According to TM, MnNiY [Pmma] has a density of states within about 0.2 eV of the Fermi level of 1.291 states/eV per atom.